Simulation summary

Within r2SCAN, Ce$_{2}$MnCoSb$_{2}$O$_{2}$ in #6 is found to have a Ce–O nearest-neighbor distance of 2.35 Å, a Co–Sb nearest-neighbor distance of 2.64 Å and a Mn–Sb nearest-neighbor distance of 2.65 Å.
VAtO5 in Cc was studied in r²SCAN+rVV10, where its electron effective mass along c equals 0.35 m₀ and its m$_{e}$* along b equals 0.95 m₀.
Within r2SCAN, Rh$_{2}$AlSi in #63 is found to have a Rh–Si nearest-neighbor distance of 2.38 Å and a Rh–Al nearest-neighbor distance of 2.64 Å.
MnSe2O5 in C2/c was studied in HSE06, where its calculated smallest direct gap equals 3.77 eV.
CaAg4Zn2Al in R-3m was studied in r2SCAN, where its resistivity–mean free path product along the worst axis equals 15.1 ×10⁻¹⁶ Ω m².
Within r2SCAN, Sr3Cu2Al2 in Pbcm is found to have an average Bader volume of Sr of 22.0 Å3, an average Bader volume of Cu of 27.0 Å3 and an average Bader volume of Al of 32.0 Å3.
V$_{4}$FeRu$_{3}$ in #47 was studied in r2SCAN, where its ε″ (interband, 3 eV) equals 32 and its ε″ (interband, 5 eV) equals 12.
Within r²SCAN+U, Na$_{2}$PbNiF$_{8}$ in #65 is found to have an AFM–PM transition temperature T$_{N}$ of 0.53 K, a magnetic transition temperature (MFA) of 1.3 K, a Curie-Weiss temperature θ$_{CW}$ of -1.3 K, a magnon band width of 0.35 meV and a maximum magnon velocity v$_{max}$ of 0.29 km/s.